{"formula": "CH₃CH(CH₂)CH₃(a) → CH₃C(CH₂)CH₃(a) + H(a) on the Al-terminated (10-11) face of Ni₂Al₃", "xc": "r2SCAN+rVV10//rev-vdW-DF2", "remark": "not checked against measurements", "reaction energy (each species adsorbed separately) [eV]": -0.14}